Calculated properties

formula & symmetry & theory & ΔEf [eV atom⁻¹] \\
\hline
In6AlAs7 & R3m & DFT-r2SCAN & -0.41 \\